At the r2SCAN level, PrAgGa (Imm2, no. 44) shows a g$_{d}$(E$_{F}$) of Pr of 0.96 per eV per Pr atom.